Simulation summary

When orthorhombic LiSr₄CuO₄(CO₃)₂ [Amm2, #38] is calculated with r²SCAN+rVV10, the total magnetic moment per atom is 0.00 μ_B/atom. When TaBO4 [I41/amd] is calculated with r2SCAN, the total magnetic moment per atom is 0.00 μ_B/atom. When monoclinic HfO₂ is calculated with r²SCAN+U, the total magnetic moment per atom is 0.00 μ_B/atom. We ran r²SCAN+rVV10 on tetragonal LaBiSb [P4/nmm, #129] and found that its total magnetic moment per atom is 0.00 μ_B/atom. We ran r²SCAN+rVV10 on CaPbTe2 [I41/amd] and found that its total magnetic moment per atom is 0.00 μ_B/atom. When wurtzite-stannite Cu₂ZnGeS₄ [Pmn2₁, #31] is calculated with r2SCAN, the total magnetic moment per atom is 0.00 μ_B/atom. We ran r²SCAN+rVV10 on AgHg2AlTe4 [I-42m] and found that its total magnetic moment per atom is 0.00 μ_B/atom. We ran r2SCAN on tetragonal Ta₃Cu₂ [I4/mmm, #139] and found that its total magnetic moment per atom is 0.00 μ_B/atom. We ran HSE06 on monoclinic VO₂ [C2, #5] (remark: the magnetic order is undecided) and found that its total magnetic moment per atom is 0.33 μ_B/atom. We ran r2SCAN on tetragonal K₂Zn₆O₇ [P4₂/mnm, #136] and found that its total magnetic moment per atom is 0.00 μ_B/atom. We ran r2SCAN on orthorhombic SrZn₂O₃ [Immm, #71] and found that its total magnetic moment per atom is 0.00 μ_B/atom. We ran r²SCAN+rVV10 on pyrochlore La₂Ce₂O₇ and found that its total magnetic moment per atom is 0.00 μ_B/atom. We ran r²SCAN+rVV10 on orthorhombic SbSe₂ [Cmc2₁, #36] and found that its total magnetic moment per atom is 0.00 μ_B/atom. When monoclinic Mg₂AuTaO₆ [P2₁/m, #11] is calculated with r2SCAN, the total magnetic moment per atom is 0.00 μ_B/atom. We ran HSE06 on monoclinic Zn₂Si₂BiAs₃ [C2, #5] and found that its total magnetic moment per atom is 0.00 μ_B/atom. When monoclinic SrFeSbO₅ [C2/c, #15] is calculated with r²SCAN+U, the total magnetic moment per atom is 0.00 μ_B/atom. We ran r²SCAN+U on monoclinic PaVO₅ [C2/c, #15] and found that its total magnetic moment per atom is 0.00 μ_B/atom. We ran r²SCAN+rVV10 on Zn2Sn2Sb3P [C2] and found that its total magnetic moment per atom is 0.00 μ_B/atom. We ran r2SCAN on tetragonal ZnIn₂O₄ [P4₁22, #91] and found that its total magnetic moment per atom is 0.00 μ_B/atom. When L10 PdAu is calculated with r2SCAN, the total magnetic moment per atom is 0.00 μ_B/atom. When Sc3AlB4 [Pmmm] is calculated with PBEsol, the total magnetic moment per atom is 0.00 μ_B/atom. We ran r²SCAN+rVV10 on hexagonal HfZn₃ [P6₃/mmc, #194] and found that its total magnetic moment per atom is 0.00 μ_B/atom. We ran r2SCAN on Sc3AlN2 [P63/mmc] and found that its total magnetic moment per atom is 0.00 μ_B/atom. We ran r²SCAN+U on rhombohedral NiSn(BO₃)₂ [R-3, #148] (remark: the magnetic order is undecided) and found that its total magnetic moment per atom is 0.20 μ_B/atom.